First-principles data

r²SCAN predicts that ZrNb3C4 (R-3m) has a formation energy per atom of -0.74 eV atom⁻¹.